Calculated properties

Calculations on the Re–C complex (Re_Mo–C_S) in molybdenite (MoS2) [P6_3/mmc] (2H polytype, at the measured lattice, charge 0, Cs symmetry) with r2SCAN yield a C-Re bond distance at the defect site of 2.025 Å and a total spin moment m_spin of 1 μB.